First-principles data

## ordered SrHf<sub>0.5</sub>Zr<sub>0.5</sub>S<sub>2</sub>O [C2/m]
BLYP results
electron band mass: 0.32 mₑ

## TaSnS4 [P2/m], sheet, 2 layers
DFT-LDA results
workfunction: 5.9 eV